formula & symmetry & system & theory & remark & ⁵³Cr isotropic HFCC a$_{iso}$ [MHz] & anisotropic hyperfine constant b of ⁵³Cr (A∥ = a + 2b) [MHz] \\
\hline
4H-silicon carbide & - & point defect Cr$_\text{Si}$, 4H polytype, charge -1, spin 3/2, on the quasi-cubic site of Si, about Cs symmetry, nucleus: Cr with 4 C at 2.00 to 2.03 Å, part of the defect and with the most spin & hybrid DFT (HSE06) & transition-metal guests' couplings missed their lab check; the orbital term is left out, and may be large & 16.3 & -4.74 \\
IGZO & P2/m, #10 & point defect Cr$_\text{Ga}$, Ga and Zn ordered in rows, charge 0, spin 3/2, about Cs symmetry, nucleus: Cr with 5 O at 1.90 to 2.04 Å, part of the defect and with the most spin & DD-PBE0 on HSE06 geometries & transition-metal guests' couplings missed their lab check; the orbital term is left out, and may be large & 29.1 & 1.96 \\
monoclinic hafnium oxide & P2$_1$/c, #14 & point defect Cr$_\text{Hf}$, charge +2, spin 1, about C1 symmetry, nucleus: Cr with 6 O at 1.65 to 2.18 Å, part of the defect and with the most spin & hybrid DFT (HSE06) & transition-metal guests' couplings missed their lab check; a lower, rearranged state exists; the orbital term is left out, and may be large & 15.1 & 13.5 \\
diamond cubic Si & Fd-3m & B on Si's site next to interstitial Cr, charge 0, spin 5/2, about C3v symmetry, nucleus: Cr with 1 B at 2.25 Å and 9 Si at 2.47 to 2.79 Å, part of the defect and with the most spin & PBEsol on HSE06 geometries & transition-metal guests' couplings missed their lab check; the orbital term is left out, and may be large & 12.7 & 0.33 \\